DFT results

reaction HCOOH* → HCO* + OH* on Rh(111) precovered with 1.3 hfac per nm², 1.57 nm² cell, hfac: hexafluoroacetylacetonate / harmonic transition-state theory on r2SCAN+rVV10//rev-vdW-DF2 (remark: the same calculation in rev-vdW-DF2 missed its lab check on clean surfaces' barriers; the barrier may be too high, as the path starts above the reactants' lowest state; the slab's lower magnetic state isn't used) / log10 of the forward rate constant in s⁻¹ (200 °C) 7.1 / log10 of the forward rate constant in s⁻¹ (300 °C) 8.0 / log10 of the forward rate constant in s⁻¹ (400 °C) 8.6 / log10 of the backward rate constant in s⁻¹ (300 °C, per site at unit coverages) 6.4
Langmuir–Hinshelwood step RuOF4* + Zn* → RuOF3* + ZnF* on the (0001) surface of Ru precovered with 15.7 Zn per nm², simulation cell of 1.02 nm² in the surface plane / harmonic transition-state theory on rev-vdW-DF2 (remark: this method missed its lab check on clean surfaces' barriers; an adsorbed state may be short-lived; the path may rise further; the barrier may be too low, as DFT didn't follow the whole path; a lower minimum lies just before the saddle; only an estimate, as no saddle converged; may be too fast, as any rise to the separated fragments isn't counted) / log10 of the forward rate constant in s⁻¹ (200 °C, per site at unit coverages) 13.0 / log10 of the forward rate constant in s⁻¹ (300 °C, per site at unit coverages) 13.1 / log10 of the forward rate constant in s⁻¹ (400 °C, per site at unit coverages) 13.1
HCHO* → CH2* + O* on Ir(111) with 2.5 Me-amd per nm², 1.61 nm² cell, Me-amd: N,N'-dimethylacetamidinate / harmonic transition-state theory on rev-vdW-DF2 (remark: this method missed its lab check on clean surfaces' barriers) / log10 of the forward rate constant in s⁻¹ (200 °C) 1.8 / log10 of the forward rate constant in s⁻¹ (300 °C) 3.8 / log10 of the forward rate constant in s⁻¹ (400 °C) 5.2 / log10 of the backward rate constant in s⁻¹ (300 °C, per site at unit coverages) 3.1